CuCaO2 (space group P4/mmm) was studied in PBE, where its heat of formation equals -1.77 eV per atom. Pb2ZrTiO6 (space group Pmm2) was studied in PBE, where its heat of formation equals -2.40 eV per atom. Within MACE-MPA-0 (machine-learned potential), Sr2GaSbO6 (space group P4/mmm) is found to have a Voigt–Reuss–Hill shear modulus of 85.96 GPa, a Hill-averaged Young's modulus of 213.5 GPa, an elastic tensor component C11 of 281.7 GPa, an elastic tensor component C12 of 83.43 GPa, an elastic tensor component C13 of 80.72 GPa and an elastic tensor component C33 of 203.2 GPa. AlGaO3 (space group Cm) (under 6 GPa) was studied in PBEsol+D3(BJ) (remark: doubtful), where its directionally averaged hole effective mass (harmonic mean) equals 3.304 m₀.